| Crystal | Space group | Method | Mass density [g/cc] | Energy relative to competing phases [meV/atom] | Cohesive energy of the solid [eV per atom] | DOS at the Fermi level [per eV per atom] |
|---|---|---|---|---|---|---|
| monoclinic Pt2Mg2GeSi | P21/m | r²SCAN | 9.04 | 26 | 4.59 | 0.29 |